| Crystal | Symmetry | Functional | Remark | Magnetic moment per atom [μB per atom] |
|---|---|---|---|---|
| Br12Cu4Rb3 | Im-3m | r2SCAN+rVV10 | - | 0.00 |
| BaSrO2 | P63/mmc | r²SCAN | - | 0.00 |
| K2O10Pu3 | I4/mmm | r²SCAN | the magnetic order is undecided | 0.40 |
| 1201-type CuO5Sr2Tl | - | r²SCAN | - | 0.01 |
| Ca2S5Y2 | Cmc21 | r2SCAN+rVV10 | - | 0.00 |
| B2CrMo2 | P4/mbm | GGA-PBE | - | 0.00 |
| IrLi | P63/mmc | r²SCAN | - | 0.00 |
| Br6Cs2Re | Fm-3m | GGA-PBE | - | 0.00 |